FeB-type TiSi in Pnma, (001) surface, 19.9 Å film by DFT-PBEsol -> E_vac − EF 4.13 eV
silica in I-4, no. 82, (110) face, 18.8 Å thick by DFT-PBE -> IP 8.10 eV [experimental value: SiO2 (amorphous): ionisation energy 9.4 eV]